Calculations on an O atom (bonded to 2 In and 2 Zn at 1.92 to 2.23 Å) in low-density amorphous InGaZnO4 (5.53 g/cm³) (pristine structure from quench run 3) with HSE06 on r2SCAN geometries (remark: such values missed their lab check; a learned potential made the glass) yield a quadrupole coupling C_Q of ¹⁷O of -1.37 MHz.